Computed values

According to r2SCAN+rVV10, LaYAg2Bi4 (space group P4mm) has a CIE 1976 lightness of 77, a redness (a*) of 1, a colour coordinate b* of -1 and a CIE 1976 a,b chroma of 1.
At the r2SCAN meta-GGA level, orthorhombic Mg2Ag7Zn2 (space group Imm2) shows a CIE 1976 lightness of 92, a redness (a*) of 3, a colour coordinate b* of 7 and a CIE 1976 a,b chroma of 7.